Calculated properties

transition-state theory on rev-vdW-DF2//r²SCAN+rVV10 gives the reaction O-H* + Ru(dmbd)(CO)3 → O-Ru(CO)3(dmbd·H)* (Ru(dmbd)(CO)3 = tricarbonyl(2,3-dimethylbutadiene)ruthenium) at a full inhibitor layer of (dimethylamino)trimethylsilane (bound by SiMe3(NMe2) + H* → SiC3H9* + C2H7N; 2.8 per nm²) on amorphous SiO2 with 4.1 OH per nm² (1.45 nm² cell, gas at 10 Pa) (remark: not checked against measurements; a higher saddle may lie on the way; one patch of a glass that a learned potential made; the slab has a lower form; with estimated vibrations) a log₁₀ of the net reaction rate per surface site (s⁻¹) at 150 °C, side reactions ignored of -43.2, a log₁₀ of the net reaction rate per surface site (s⁻¹) at 250 °C, side reactions ignored of -35.7 and a log₁₀ of the net reaction rate per surface site (s⁻¹) at 350 °C, side reactions ignored of -30.6.